Computed values

Crystal	Symmetry	System	Method	Remark	Surface energy σ [J m⁻²]
(100) silver sulfide surface	#63	7.0 Å film	r2SCAN meta-GGA	doubtful: it includes the strain energy of another functional's geometry	0.5
(001) Ni$_{2}$GeSi surface	#11	5.8 Å film	DFT-LDA	doubtful: it includes the strain energy of another functional's geometry	1.8